Calculated properties

HSE run on SbNiF6 (#148), at 1.5 GPa finished: largest local magnetic moment (spin contribution) = 1.738 μB